Formula & Symmetry & System & Method & Remark & Result \\
\hline
($\bar{1}$11)-oriented monoclinic ZrO$_2$ after surface hydroxylation (4.5 × 10¹⁴ OH/cm² in bridging sites) & - & surface O atom (bonded to H and Zr, and to Si of the adsorbate; 0.4 Å above the adsorbate-free surface's top heavy atom) beside intact adsorbed SiF4, adsorbed at a surface density of 0.75 × 10¹⁴ per cm² & r2SCAN on r2SCAN+rVV10 geometries & a bond of the surface opens & Bader charge on O in the ground state -1.41 e; Bader atomic charge q(O) in the core-hole final state, hole charge counted -0.85 e \\
hydroxylated monoclinic HfO2(-111), with 2.3 terminal OH and 2.3 bridging OH per nm² & - & O atom (bonded to C and Hf; one of 2 alike) of intact adsorbed Hf(OtBu)4, coverage 0.57 per nm² & r2SCAN on r2SCAN+rVV10 geometries & - & Bader charge on O in the ground state -1.21 e; Bader atomic charge q(O) in the core-hole final state, hole charge counted -0.71 e; adsorbate's uptake of Bader electrons in response to core ionisation (overstates the charge transfer) 0.16; peak-to-peak variation of the initial-state oxygen 1s shift among like atoms 0.34 eV \\
α-cristobalite SiO2(101) with 4.9 single silanols per nm² & - & O atom (in CHCoO2; bonded to C and Co; one of 2 alike) of the adsorbed product of the step O-Co(C5H5)* + HCOOH → O-Co(O2CH)* + CpH (earlier: CoCp2 binds at O-H and loses Cp as CpH), coverage 0.61 per nm² & r2SCAN on r2SCAN+rVV10 geometries & the product may have lower forms & Bader charge on O in the ground state -1.20 e; Bader atomic charge q(O) in the core-hole final state, hole charge counted -0.68 e; adsorbate's uptake of Bader electrons in response to core ionisation (overstates the charge transfer) 0.20; peak-to-peak variation of the initial-state oxygen 1s shift among like atoms 0.10 eV \\
hydroxylated hexagonal La2O3(0001), with 10.0 OH per nm² & - & O atom (in HO2; bonded to O, and to 3 La of the surface) of the adsorbed product of the step OH* + H2O2 → OOH* + H2O, coverage 0.83 per nm² & r2SCAN on r2SCAN+rVV10 geometries & one of several forms of this termination; the surface is metastable, as it has a lower form; the product may have lower forms; a little less sure, as it converged slowly & Bader atomic charge q(O) in the core-hole final state, hole charge counted -0.36 e; adsorbate's uptake of Bader electrons in response to core ionisation (overstates the charge transfer) 0.32 \\
cubic Y2O3 & Ia-3 & Al on Y's site next to a vacancy of O, charge 0, on the Y site with 6 O at 2.25 to 2.33 Å & r2SCAN meta-GGA & - & Bader charge on a single O atom at 3.4 Å from the defect centre -1.48 e; Bader charge on a single O atom at 3.5 Å from the defect centre -1.48 e; Bader charge on a single Y atom at 3.6 Å from the defect centre 2.20 e; Bader charge on a single O atom at 3.6 Å from the defect centre -1.48 e; Bader charge on a single Y atom at 3.7 Å from the defect centre 2.21 e; Bader charge on a single Y atom at 3.8 Å from the defect centre 2.20 e \\
α-Al2O3 & R-3c & Y on Al's site next to Y on Al's site, charge 0 & r2SCAN meta-GGA & - & Bader charge on a single O atom at 3.3 Å from the defect centre -1.60 e; Bader charge on a single O atom at 3.5 Å from the defect centre -1.63 e; Bader charge on a single O atom at 3.6 Å from the defect centre -1.60 e; Bader charge on a single O atom at 3.7 Å from the defect centre -1.68 e; Bader charge on a single O atom at 4.0 Å from the defect centre -1.63 e; Bader charge on a single Al atom at 4.2 Å from the defect centre 2.51 e \\